According to RPBE + transition-state theory with r2SCAN vibrations, the Si adatom on Si-terminated C11b WSi2(112) (top atoms shifted to the lowest form found in the cut's own cell) (remark: the same calculation in r2SCAN missed its lab check on pure metals' adatoms; this form of the face wouldn't be stable in equilibrium) has a log10 D<sub>defect</sub> (cm²/s) at 300 °C, ∥ [11-1] of -8.9.